Simulation summary

| Compound | Space group | Theory | Result |
|---|---|---|---|
| InPtPdLa | No. 160 | DFT-r2SCAN | La 5d electron count per atom (filled states) 2.0; centre of gravity of the occupied La 5d states with respect to the Fermi energy -2.73 eV; La 4f electron count per atom (filled states) 0.2; centre of gravity of the occupied La 4f states with respect to the Fermi energy -2.31 eV; Pd 4d electron count per atom (filled states) 9.3; centre of gravity of the occupied Pd 4d states with respect to the Fermi energy -3.13 eV |
| Sn3AlLa4 | No. 25 | DFT-r2SCAN | La 5d electron count per atom (filled states) 2.1; centre of gravity of the occupied La 5d states with respect to the Fermi energy -1.57 eV; La 4f electron count per atom (filled states) 0.1; centre of gravity of the occupied La 4f states with respect to the Fermi energy -1.36 eV; Al 3p electron count per atom (filled states) 2.1; centre of gravity of the occupied Al 3p states with respect to the Fermi energy -1.58 eV |
| Al2Sc4Y | No. 166 | DFT-r2SCAN | Y 4d electron count per atom (filled states) 2.3; centre of gravity of the occupied Y 4d states with respect to the Fermi energy -1.72 eV; Sc 3d electron count per atom (filled states) 1.8; centre of gravity of the occupied Sc 3d states with respect to the Fermi energy -1.04 eV; Al 3p electron count per atom (filled states) 2.6; centre of gravity of the occupied Al 3p states with respect to the Fermi energy -1.89 eV |
| Rb2Al2O(AsO4)2 | P-1 | DFT-r2SCAN | Rb 4p electron count per atom (filled states) 6.0; Rb 4p-band center vs. VBM (occupied states) -8.23 eV; Al 3p electron count per atom (filled states) 0.7; Al 3p-band center vs. VBM (occupied states) -3.36 eV; As 4s electron count per atom (filled states) 0.5; As 4s-band center vs. VBM (occupied states) -8.34 eV |
| Pd3CoFe2 | No. 65 | DFT-r2SCAN | Fe 3d electron count per atom (filled states) 6.5; centre of gravity of the occupied Fe 3d states with respect to the Fermi energy -3.61 eV; Co 3d electron count per atom (filled states) 7.7; centre of gravity of the occupied Co 3d states with respect to the Fermi energy -2.64 eV; Pd 4d electron count per atom (filled states) 9.3; centre of gravity of the occupied Pd 4d states with respect to the Fermi energy -3.61 eV |
| HgLiRb2Cl5 | No. 36 | r²SCAN+rVV10 | Rb 4p electron count per atom (filled states) 6.0; Rb 4p-band center vs. VBM (occupied states) -8.40 eV; Hg 5d electron count per atom (filled states) 10; Hg 5d-band center vs. VBM (occupied states) -5.00 eV; Cl 3p electron count per atom (filled states) 5.7; Cl 3p-band center vs. VBM (occupied states) -1.16 eV |
| Al2Ru3B2 | No. 65 | DFT-r2SCAN | Ru 4d electron count per atom (filled states) 7.4; centre of gravity of the occupied Ru 4d states with respect to the Fermi energy -3.38 eV; Al 3p electron count per atom (filled states) 1.9; centre of gravity of the occupied Al 3p states with respect to the Fermi energy -4.68 eV; B 2p electron count per atom (filled states) 2.4; centre of gravity of the occupied B 2p states with respect to the Fermi energy -6.46 eV |
| IrAc2LiO6 | No. 14 | DFT-r2SCAN | O 2p electron count per atom (filled states) 4.8; centre of gravity of the occupied O 2p states with respect to the Fermi energy -3.64 eV |
| Mn6VO12 | R-3 | r²SCAN+U | Mn 3d electron count per atom (filled states) 4.9; centre of gravity of the occupied Mn 3d states with respect to the Fermi energy -3.91 eV; V 3d electron count per atom (filled states) 2.8; centre of gravity of the occupied V 3d states with respect to the Fermi energy -4.47 eV; O 2p electron count per atom (filled states) 5.0; centre of gravity of the occupied O 2p states with respect to the Fermi energy -3.78 eV |
| Bi4InSe7 | P-3m1 | r²SCAN+rVV10 | Bi 6s electron count per atom (filled states) 2.0; centre of gravity of the occupied Bi 6s states with respect to the Fermi energy -11.23 eV; Bi 6p electron count per atom (filled states) 2.4; In 5s electron count per atom (filled states) 1.3; centre of gravity of the occupied In 5s states with respect to the Fermi energy -5.02 eV; In 5p electron count per atom (filled states) 1.4 |
| ScHfTi2As2 | I4mm | DFT-r2SCAN | As 4s electron count per atom (filled states) 1.5; centre of gravity of the occupied As 4s states with respect to the Fermi energy -12.07 eV; As 4p electron count per atom (filled states) 3.9; centre of gravity of the occupied As 4p states with respect to the Fermi energy -4.19 eV |
| GdPd3As2 | C2/m | DFT-r2SCAN | As 4s electron count per atom (filled states) 1.6; centre of gravity of the occupied As 4s states with respect to the Fermi energy -12.04 eV; As 4p electron count per atom (filled states) 3.6; centre of gravity of the occupied As 4p states with respect to the Fermi energy -4.26 eV |